First-principles data

formula, case, functional, remark, result
interstitial O atom at the asymmetrical (3 -4 0)/(2 -11 10) boundary of a Σ75 (52.2°) bicrystal of CsCl-type RuAl, "ML-potential energy ranking 2 of 127 (1 = lowest energy), solute loading 0.75 atoms per nm²", LAK + Landauer transport, the same calculation in r2SCAN missed its lab check on pure metals' clean boundaries; it moved off that site as it relaxed, specific resistance added to the clean boundary's 0.089 fΩ m²; specific resistance 1.50 fΩ m²; mean electron reflection probability (incident from the (3 -4 0) grain) 67.0 %; mean electron reflection probability (incident from the (2 -11 10) grain) 67.2 %; Landauer conductance per area 0.4465 ×10¹⁵ S/m²
Zn substituting for Si at the (112)[1-10] symmetric tilt grain boundary in C11b MoSi2, 1.22 solute atoms per nm², r2SCAN + Landauer transport, "this method missed its lab check on pure metals' clean boundaries; may not be converged; sensitive to the cell, as the crystal has few channels", specific resistance added to the clean boundary's 10.7 fΩ m²; specific resistance 25.6 fΩ m²; mean electron reflection probability 76.8 %; Landauer conductance per area 0.03007 ×10¹⁵ S/m²
Al guest atoms at the symmetric (11-23)[1-100] tilt boundary of hcp Ru, "solute in place of Ru, solute density per area 1.21 nm⁻²", PBEsol + Landauer transport, the same calculation in r2SCAN missed its lab check on pure metals' clean boundaries; may not be converged, specific resistance added to the clean boundary's -0.006 fΩ m²; specific resistance 0.641 fΩ m²; mean electron reflection probability 52.6 %; Landauer conductance per area 0.8199 ×10¹⁵ S/m²
B interstitial at the (110) twin boundary of MnP-type NiSi, number of solute atoms per unit GB area = 1.47 nm⁻², r2SCAN + Landauer transport, this method missed its lab check on pure metals' clean boundaries; may not be converged, specific resistance added to the clean boundary's 0.050 fΩ m²; specific resistance 1.22 fΩ m²; mean electron reflection probability 42.5 %; Landauer conductance per area 0.3481 ×10¹⁵ S/m²
titanium at a coherent Σ3 (111)[1-10] twin boundary in face-centered cubic copper, "solute in place of Cu, solute density per area 1.51 nm⁻²", LAK + Landauer transport, the same calculation in r2SCAN missed its lab check on pure metals' clean boundaries; the solute hardly binds there; the solute's site lies off the boundary plane; may not be converged, specific resistance added to the clean boundary's 0.248 fΩ m²; specific resistance 0.274 fΩ m²; mean electron reflection probability 23.4 %; Landauer conductance per area 0.8551 ×10¹⁵ S/m²
Ni-doped Σ5 (310)[001] symmetric tilt grain boundary in fcc Rh, "solute in place of Rh, solute density per area 4.38 nm⁻²", PBEsol + Landauer transport, the same calculation in r2SCAN missed its lab check on pure metals' clean boundaries; the functionals differ widely on the added resistance; what a magnetic solute adds depends strongly on the functional; the functionals differ on the solute's moment; may not be converged; its magnetic state is unsure, specific resistance added to the clean boundary's -0.040 fΩ m²; specific resistance 0.503 fΩ m²; mean electron reflection probability 54.2 %; Landauer conductance per area 1.077 ×10¹⁵ S/m²
interstitially F-doped Σ5 (210)[001] symmetric tilt GB in CsCl-type NiAl, number of solute atoms per unit GB area = 1.36 nm⁻², PBEsol + Landauer transport, the same calculation in r2SCAN missed its lab check on pure metals' clean boundaries; may not be converged, specific resistance added to the clean boundary's 0.133 fΩ m²; specific resistance 0.916 fΩ m²; mean electron reflection probability 48.4 %; Landauer conductance per area 0.5280 ×10¹⁵ S/m²
Σ11 (113)[1-10] symmetric tilt grain boundary of CaF2-structured CoSi2 with substitutional Sn on Co sites, number of solute atoms per unit GB area = 2.13 nm⁻², r2SCAN + Landauer transport, this method missed its lab check on pure metals' clean boundaries; may not be converged, specific resistance added to the clean boundary's 0.51 fΩ m²; specific resistance 2.49 fΩ m²; mean electron reflection probability 66.7 %; Landauer conductance per area 0.2674 ×10¹⁵ S/m²
bcc Mo Σ3(110) twist GB with Si solute, "solute in place of Mo, solute density per area 2.37 nm⁻²", LAK + Landauer transport, the same calculation in r2SCAN missed its lab check on pure metals' clean boundaries; may not be converged, specific resistance added to the clean boundary's 0.212 fΩ m²; specific resistance 1.00 fΩ m²; mean electron reflection probability 52.7 %; Landauer conductance per area 0.5256 ×10¹⁵ S/m²
O interstitial at the asymmetric Σ27 (1 -4 1)/(-11 -4 5) grain boundary in bcc W (θ = 35.4°), "ML-potential energy ranking 2 of 88 (1 = lowest energy), solute loading 0.78 atoms per nm²", r2SCAN + Landauer transport, this method missed its lab check on pure metals' clean boundaries; the solute changed the boundary's structure, specific resistance added to the clean boundary's 0.124 fΩ m²; specific resistance 1.58 fΩ m²; mean electron reflection probability (incident from the (1 -4 1) grain) 58.0 %; mean electron reflection probability (incident from the (-11 -4 5) grain) 56.9 %; Landauer conductance per area 0.3644 ×10¹⁵ S/m²
W substituting for Ti at the (113) twin boundary in C54 TiSi2, "1.4 solute atoms per nm², with a the shortest axis and c the longest", r2SCAN + Landauer transport, this method missed its lab check on pure metals' clean boundaries; the solute hardly binds there; the solute's site lies off the boundary plane; may not be converged, specific resistance added to the clean boundary's 0.25 fΩ m²; specific resistance 1.92 fΩ m²; mean electron reflection probability 53.5 %; Landauer conductance per area 0.2792 ×10¹⁵ S/m²
Ru at the Σ11 (113)[1-10] symmetric tilt grain boundary in fcc Ir, "substituting for Ir, 1.17 solute atoms per nm²", r2SCAN + Landauer transport, this method missed its lab check on pure metals' clean boundaries; the solute hardly binds there; the solute's site lies off the boundary plane; may not be converged, specific resistance added to the clean boundary's 0.007 fΩ m²; specific resistance 0.291 fΩ m²; mean electron reflection probability 37.2 %; Landauer conductance per area 1.278 ×10¹⁵ S/m²